1. am-InGaZnO₄, In atom (neighbours O at 2.10, 2.14, 2.20, 2.28, 2.29 and 2.32 Å; nearest metal Zn at 3.01 Å; 3.93 Å from the defect) at an O vacancy (charge +1; the missing O was bonded to 1 In, 1 Ga and 2 Zn; nearest metals Ga at 1.9 Å, Zn at 2.3 Å, In at 2.4 Å, Zn at 2.4 Å and In at 3.6 Å): HSE06 on r2SCAN geometries (remark: not checked against measurements; a learned potential made the glass; it may ionize in a larger cell; this method's Ga and In couplings were 30 to 70% too small in two measured radicals; the isotropic part lacks core polarization; this form is never the stable one in HSE06) ¹¹⁵In Fermi contact hyperfine coupling 76.5 MHz, principal hyperfine parameter Aii of ¹¹⁵In (smallest in magnitude) 74.4 MHz, intermediate-magnitude principal value of the ¹¹⁵In hyperfine tensor 74.6 MHz, ¹¹⁵In hyperfine coupling tensor principal component (largest in magnitude) 80.4 MHz